r2SCAN gives Nb3Co2Rh4B6 (P1) a formation energy from the elements of -0.5 eV/atom.
PBEsol gives CaFe2Si2 (I4/mmm) a formation energy from the elements of -0.5 eV/atom.
PBEsol predicts that lithium tetrahydrogallate (LiGaH4) (Cmcm) has a formation energy from the elements of -0.1 eV/atom.
r2SCAN+rVV10 predicts that CaPtN (P-6m2) has a formation energy from the elements of -0.7 eV/atom.
r2SCAN+rVV10 gives Li2AuP (Cmcm) a formation energy from the elements of -0.6 eV/atom.
r2SCAN+U predicts that Cr2O3 (R-3c) has a formation energy from the elements of -2.4 eV/atom. As measured, it has a formation enthalpy of -1139.7 kJ/mol (298 K).
r2SCAN+rVV10 predicts that Li2SnTe2 (P-3m1) has a formation energy from the elements of -0.8 eV/atom.
r2SCAN gives ScGaO3 (P63cm) a formation energy from the elements of -3.0 eV/atom.
rev-vdW-DF2 gives CaPdBr6 (R-3) a formation energy from the elements of -0.9 eV/atom.
r2SCAN predicts that Cd2(O2)F2 (P21/c) has a formation energy from the elements of -1.6 eV/atom.
PBEsol predicts that LiMgAuIn (F-43m) has a formation energy from the elements of -0.5 eV/atom.
r2SCAN gives Na3HoCl6 (R3) a formation energy from the elements of -2.3 eV/atom.